Computed values

* orthorhombic Na2SiS3 (Cmc21): PBEsol+D3(BJ) (remark: doubtful: it includes the strain energy of another functional's geometry) E_f -1.09 eV atom⁻¹
* tetragonal VNi2Si2 (I4/mmm): TM E_f -0.49 eV atom⁻¹